bare β-Ga2O3(010), N atom (in NH2; bonded to 2 H, and to 2 Ga of the surface) of the adsorbed product of the step NH3 → NH2* + H* (NH3 dissociates at a bond to H), coverage 0.73 per nm²
functional: r2SCAN on r2SCAN+rVV10 geometries
remark: the surface is metastable, as it has a lower form; the product may have lower forms
ground-state q_Bader(N): -1.35 e
QTAIM charge of N in the presence of the core hole, including the hole's charge: -1.26 e
Bader electrons gained by the adsorbate upon core-hole creation (overestimates the charge transfer): 0.41

am-SiO2 with a surface OH concentration of 4.1 per nm², N atom (in a molecule with no bond to the surface; bonded to 2 H and C; accepting an H bond from O, donating 2 H bonds to O) of intact adsorbed tBuNH2, surface concentration Γ = 0.69 nm⁻²
functional: r2SCAN on r2SCAN+rVV10 geometries
remark: one small patch, and a learned potential made the glass; the surface is metastable, as it has a lower form; at best metastable, as a reacted form is lower
ground-state q_Bader(N): -1.23 e
QTAIM charge of N in the presence of the core hole, including the hole's charge: -1.25 e
Bader electrons gained by the adsorbate upon core-hole creation (overestimates the charge transfer): 0.17

amorphous Si3N4 terminated with 4.3 F and 4.3 NH per nm², surface N atom (bonded to H and 2 Si, and to Al of the adsorbate; 0.8 Å below the adsorbate-free surface's top heavy atom) beside intact adsorbed AlMe3, surface concentration Γ = 0.86 nm⁻²
functional: r2SCAN on r2SCAN+rVV10 geometries
remark: one small patch, and a learned potential made the glass; the surface is metastable, as it has a lower form
ground-state q_Bader(N): -2.03 e
QTAIM charge of N in the presence of the core hole, including the hole's charge: -1.63 e

clean h-La2O3(0001) surface, N atom (bonded to H and 2 Si, and to La of the surface) of intact adsorbed SiMe3(NHSiMe3), surface concentration Γ = 0.83 nm⁻²
functional: r2SCAN on r2SCAN+rVV10 geometries
ground-state q_Bader(N): -1.97 e